Cd4ZnS4Se in R3m (+2.4% biaxial strain in the (0001) plane) was studied in DFT (PBEsol), where its lowest optical phonon at the zone centre (negative if imaginary) equals 29.75 cm⁻¹.